DFT results

We ran r2SCAN+rVV10 on L21 TmAu2In and found that its formation energy is -0.67 eV per atom.